First-principles data

formula, symmetry, method, remark, E_f [eV per atom]
K2GeBr6, P4/mnc, LAK, doubtful: it includes the strain energy of another functional's geometry, -1.36
PtInAl, F-43m, PBE, -, -0.59
AgH4AsO4, P2/m, PBE+D3(BJ), -, -0.72
Li6Pb5Al, P3m1, LDA, doubtful: it includes the strain energy of another functional's geometry, -0.23
BaSr3F8, Pm-3m, PET-MAD-S 1.6 (machine-learned potential), -, -4.25
Ce2HfO6, Immm, PBEsol, -, -3.54
Hg2SeTe, P4/mmm, PBEsol, -, -0.07
CrZrHfN3, P3m1, r2SCAN, doubtful: it includes the strain energy of another functional's geometry, -1.55